Simulation summary

rock-salt yttrium mononitride was studied in r2SCAN meta-GGA, where its net magnetic moment equals 0.00 μB per atom.
SrSn0.75Ge0.25O3/PbTiO3 on K0.5Ag0.5Ta0.75Sb0.25O3(001) was studied in a dielectric-dependent hybrid + SOC, where its hole barrier from the first layer into the second equals -1.55 eV, its theoretical first layer's gap equals 3.99 eV and its theoretical second layer's gap equals 2.44 eV.
a NaBiO3(0001)/AlN(11-20) junction was studied in r2SCAN+rVV10, where its work of separation equals 1.20 J/m², its shortest distance across equals 1.78 Å and its interface dipole equals -1.82 eV.
Within r2SCAN+rVV10, a TaP(103)/KSmS2(10-11) junction is found to have a shortest distance across of 2.29 Å and an interface dipole of 1.85 eV.
a RbO(001)/ZnTe(100) junction, coincidence cell 2 was studied in r2SCAN+rVV10, where its work of separation equals 0.246 J/m², its shortest distance across equals 3.72 Å and its interface dipole equals -1.89 eV.
Within r2SCAN meta-GGA, Mg2B in P-3m1 is found to have a bulk modulus of 68 GPa.
Ba2MgWO6(110) covered by Al(110), coincidence cell 3 was studied in r2SCAN+rVV10 with HSE06 band edges (remark: this method failed a lab check: a barrier's change between two metals on one substrate), where its electron barrier equals 0.245 eV and its hole barrier equals 4.04 eV.
Within r2SCAN+rVV10, the interface between Cr(110) and TiO2-terminated SrTiO3(001) (cubic perovskite type) is found to have a spacing of 1.47 Å.
Within r2SCAN+rVV10 with HSE06 band edges, P63mc CdS(10-10) on P42/mnm SnO2(110) is found to have a valence offset (film less substrate) of 1.43 eV and a conduction offset (film less substrate) of 0.771 eV.
Fm-3m Pt(111) on R-3c CaCO3(10-14) was studied in r2SCAN+rVV10 with HSE06 band edges (remark: this method failed a lab check: a barrier's change between two metals on one substrate), where its electron barrier equals 3.92 eV and its hole barrier equals 3.21 eV.
Within HSE06 with r2SCAN's spin-orbit shift, SnO/PtTeS bilayer is found to have a theoretical lower sheet's gap of 1.23 eV and a theoretical upper sheet's gap of 3.96 eV.
ZnAl2Se4(001) covered by tetragonal YSi2(001), coincidence cell 2 was studied in r2SCAN+rVV10 with HSE06 band edges (remark: this method failed a lab check: a barrier's change between two metals on one substrate), where its electron barrier equals 1.73 eV and its hole barrier equals 1.50 eV.
GaAs(001) contacted by HfSi was studied in r2SCAN meta-GGA, where its interface energy equals 0.965 J/m².
Within r2SCAN+rVV10 with HSE06 band edges, Rb2Se(111) covered by Pd(111) (remark: this method failed a lab check: a barrier's change between two metals on one substrate) is found to have an electron barrier of -0.000894 eV and a hole barrier of 2.63 eV.
an Ag(111)/YOF(0001) junction was studied in r2SCAN+rVV10, where its shortest distance across equals 2.69 Å and its interface dipole equals 0.594 eV.
Within r2SCAN+rVV10, a hexagonal Co(0001)/SmSI(0001) junction is found to have a shortest distance across of 2.60 Å and an interface dipole of 1.13 eV.
a HfTe2(0001)/GaGeTe(0001) junction was studied in r2SCAN+rVV10, where its shortest distance across equals 4.07 Å and its interface dipole equals 0.258 eV.
Pm-3m YPd3(100) on Pnma CaH2(001) was studied in r2SCAN+rVV10 with HSE06 band edges (remark: this method failed a lab check: a barrier's change between two metals on one substrate), where its electron barrier equals 1.37 eV and its hole barrier equals 2.76 eV.
a Ca3SnO(110)/SrF2(110) junction was studied in r2SCAN+rVV10, where its work of separation equals 1.04 J/m², its shortest distance across equals 2.23 Å and its interface dipole equals 1.43 eV.
the NdOBr(001)/CaS(100) interface was studied in r2SCAN+rVV10 with HSE06 band edges (remark: 4f levels left out), where its valence offset (film less substrate) equals -2.16 eV and its conduction offset (film less substrate) equals -0.0599 eV.
Within HSE06 + SOC, an AlN/Ga0.125Al0.875N heterostructure, strained to GaN (0001) is found to have an electron barrier from the first layer into the second of -0.273 eV, a theoretical first layer's gap of 5.08 eV and a theoretical second layer's gap of 4.80 eV.
Within r2SCAN+rVV10, a TiN(100)/Bi2Te3(0001) junction is found to have a shortest distance across of 3.07 Å and an interface dipole of -1.24 eV.
Within r2SCAN+rVV10, the interface between Nb(110) and HfN(110) (rock salt type) is found to have a work of separation of 3.80 J/m², a work of adhesion (at most twice the metal's surface energy) of 3.80 J/m², a contact angle of 57.7 degrees and a spacing of 1.99 Å.
Within a dielectric-dependent hybrid + SOC, a β-Al0.75In0.5Ga0.75O3/β-Ga1.75Al0.25O3 heterostructure, strained to β-Al0.5Ga1.5O3 (010) (remark: this method failed a lab check: barrier for holes) is found to have a hole barrier from the first layer into the second of 0.0869 eV.